First-principles data

OCCHCO adsorbed on the Rh (100) facet; rev-vdW-DF2; shortest C–Rh bond length between adsorbate and surface: 1.98 Å; shortest O–Rh bond length between adsorbate and surface: 2.17 Å; d_max(O-C) within the adsorbate: 1.34 Å; longest intra-adsorbate C-C bond length: 1.48 Å; C-H bond length of the adsorbed species: 1.10 Å